Calculated properties

hexagonal vanadium(II) selenide (VSe) (space group P63/mmc), (10-12) surface
functional: DFT (r2SCAN)
ionization energy: 4.3 eV

monoclinic ordered Sr0.5Ca0.5TaNbO6 (space group P21)
functional: r2SCANh
heat of formation: -3.2 eV per atom

tetragonal Al5Mn7Ni4 (space group P4mm)
functional: DFT (r2SCAN)
bulk modulus: 107 GPa

monoclinic ordered In0.2Al0.8N (space group P21), (100) surface
functional: r2SCAN+rVV10
ionization energy: 5.5 eV